Computed values

## BaLaGaO4 in I4mm, (100) surface, 4.0 Å film
GGA-PBE results
mean distance to the nearest neighbour: 2.157 Å
distance between the film's outermost nuclei: 2.863 Å
shortest distance between two atoms: 1.955 Å

## Ni3AgZn4 in Cmmm
MACE-MPA-0 (machine-learned potential) results
shear modulus (Hill average): 37.09 GPa
Young's modulus (Hill average): 100.8 GPa

## YNbO4 in P2/c
GGA-PBEsol results
lattice constant a: 5.074 Å
lattice constant b: 5.380 Å
lattice constant c: 5.272 Å
density: 5.704 g/cm³
mean distance to the nearest neighbour: 1.958 Å
β of the conventional cell: 96.00 °
experiment: YNbO4 (β-fergusonite, C2/c): density 5.57 g/cm³ (calculated from cell)

## trigonal tellurium in P3_221, V(Te)^×, 27-atom supercell, elemental reference states
PBE+D3(BJ) results
remark: doubtful
defect formation energy: 1.27 eV
experiment: Te (P3121): vacancy formation energy 0.8 eV (single crystal, approximate, from quenched-in acceptor concentration attributed to vacancies, quenching)

## Ga4 S1 Se2 Te1 in P3m1, S(Ga)^× (site 3 of 4), 32-atom supercell, elemental reference states
PBEsol+D3(BJ) results
remark: doubtful: it includes the strain energy of another functional's geometry
defect formation energy: 1.82 eV

## (010)-oriented Li1 Sb1 Se2 surface in Cm, slab thickness = 8.6 Å
HSE06@PBE results
computed smallest direct gap: 0.821 eV

## Mg3Sb2 in P-3m1, neutral Mg vacancy (7-fold site), 30-atom cell
AM05 results
computed gap between filled and empty levels: 0.000 eV

## Pt2 S6 Sn1 in P-3m1
PBE+D3(BJ) results
computed widest gap near the Fermi level: 0.279 eV
computed gap between filled and empty levels: 0.279 eV

## (110)-oriented rocksalt gadolinium monosulfide surface, slab thickness = 9.8 Å
PBE+D4+U results
remark: not the ground state
work function: 2.98 eV

## Pt4 S1 Se4 Te3 in Pm
r²SCAN results
remark: doubtful: it includes the strain energy of another functional's geometry
energy of formation: -0.10 eV/atom

## (0001)-oriented Hf1 Zr3 surface in P6_3/mmc, slab thickness = 10.2 Å
WC results
remark: doubtful: it includes the strain energy of another functional's geometry
surface energy: 1.81 J/m2

## (001)-oriented B1 magnesium sulfide surface, slab thickness = 10.4 Å
r²SCAN results
electron affinity: 2.24 eV

## Al2InGaN4 in Cm
r²SCAN results
mean electron mass: 0.22 m_e

## LiNbO3-type zinc metatitanate in R3c, Al(Zn), 25% Al-doped
PBE+rVV10L results
net spin moment of the cell: 0.997 μB
largest spin moment on one atom: 0.414 μB

## As1 In2 N1 in P3m1
GGA-PBE results
computed band gap: 0.00 eV

## hexagonal tungsten disulfide, Cr(W), 1-in-8 replacement
r²SCAN+rVV10 results
remark: doubtful
computed widest gap near the Fermi level: 0.707 eV
computed gap between filled and empty levels: 0.707 eV
experiment: undoped WS2 (P63/mmc): band gap 1.3 eV (approximate)

## rutile (titanium dioxide), V(Ti)^×, simulation box of 24 atoms
LDA results
net spin moment of the cell: 4.001 μB
largest spin moment on one atom: 0.801 μB

## (11-20)-oriented Ni1 Pd1 surface in R-3m, slab thickness = 7.9 Å
LDA results
net moment: 0.53 μB/atom

## (11-20)-oriented Bi2 Cd1 K2 Zn1 surface in P-6m2, slab thickness = 9.6 Å
r²SCAN results
ionization energy: 3.94 eV

## (110)-oriented Al1 Ga1 Ti2 surface in Pmmm, slab thickness = 6.9 Å
GGA-PBE results
density of states within about 0.2 eV of the Fermi level: 1.182 states/eV per atom

## (11-20)-oriented Al1 As1 Ga1 Sb1 surface in R3m, slab thickness = 8.3 Å
PBE0@PBE results
electron affinity: 3.55 eV

## Pt1 S2 Se2 Sn1 in P2/m
LDA results
hole mass (harmonic mean over directions): 0.433 m_e
shear modulus (Hill average): 27.99 GPa
Young's modulus (Hill average): 70.08 GPa
Poisson's ratio (Hill average): 0.252

## Pt1 Si2 Zr1 in Pmn2_1
GGA-PBEsol results
lattice constant a: 4.065 Å
lattice constant b: 5.749 Å
lattice constant c: 5.293 Å
density: 9.197 g/cm³
mean distance to the nearest neighbour: 2.572 Å
shortest distance between two atoms: 2.504 Å

## Sn3SSe5, Bi substituting for Se (site 3 of 5) in a sheet, 1 in 15
GGA-PBEsol results
remark: doubtful
work function: 5.16 eV